First-principles data

When PbBi$_{2}$Fe$_{2}$TiO$_{9}$ (space group Cmm2, No. 35) is calculated with r2SCAN+U, the average electron effective mass is 0.88 m0.
When HgNpO$_{2}$(TeO$_{3}$)$_{2}$ (space group C2/m, No. 12) is calculated with r2SCAN+rVV10, the average electron effective mass is 4.70 m0.